Simulation summary

Crystal  Symmetry  Theory  Reflectance at 450 nm [%]  Reflectance at 550 nm [%]  Reflectance at 633 nm [%]  Reflectance at 650 nm [%]
intermetallic TiAl₂₈  I4̄3m  DFT (r2SCAN)  88  87  87  87
intermetallic ZrRhIrPt  Pmmm  DFT (r2SCAN)  59  49  49  50
Ba₇Sb₃O₂  I4/mmm  r2SCAN+rVV10  31  30  27  26
C15 Fe₂Lu  -  DFT (r2SCAN)  52  60  60  60
La3Zn11  Immm  DFT (r2SCAN)  65  65  64  63
Ta2VRh  P4/mmm  DFT (r2SCAN)  52  61  62  62
intermetallic CaPdAg₂  Cmcm  DFT (r2SCAN)  44  54  60  62
intermetallic La₃YAl₈  P3m1  DFT (r2SCAN)  63  61  62  61
Sr2IrPt3Ga4  P-4m2  DFT (r2SCAN)  55  62  61  61
Hf₂CS MAX phase  P6₃/mmc  DFT (r2SCAN)  41  45  55  57
intermetallic Ti₂VFe  P4/mmm  DFT (r2SCAN)  53  54  56  57
Y₂CaCSb  P4/mmm  DFT (r2SCAN)  32  29  31  32
Sc2CuZn16  R3m  DFT (r2SCAN)  59  54  54  55
intermetallic SrYZn₂  P4/mmm  DFT (r2SCAN)  54  54  52  53
gold indium germanide (Au₅In₂Ge)  P1  DFT (r2SCAN)  71  76  78  79
intermetallic MgIr₂Ga  Fm3̄m  DFT (r2SCAN)  45  45  42  41
MgNb2Ir3  P4/mmm  DFT (r2SCAN)  58  58  55  55
Y2Ag2Ge3  Cmcm  DFT (r2SCAN)  51  49  52  51
yttrium gold selenide (Y₃AuSe₂)  Immm  r2SCAN+rVV10  28  41  37  37
BaCu3Zn2  Cmcm  DFT (r2SCAN)  57  67  68  69
intermetallic Ni₄GaSn  Pmc2₁  DFT (r2SCAN)  43  53  59  60
intermetallic BaPdAgIn  R3m  DFT (r2SCAN)  44  53  56  59
Y2B5  C2/c  DFT (r2SCAN)  41  43  42  42
intermetallic Pd₆Au₅Ga  Immm  DFT (r2SCAN)  54  60  63  64